At the DFT (LDA) level, PuSi₃ [Pm3̄m] (remark: not the ground state; doubtful) shows a near-Fermi-level density of states (DOS, window half-width ≈ 0.2 eV) of 1.671 states/eV per atom. According to DFT-PBEsol, NbNi5 [C2/m] has a ΔEf of -0.2 eV atom⁻¹.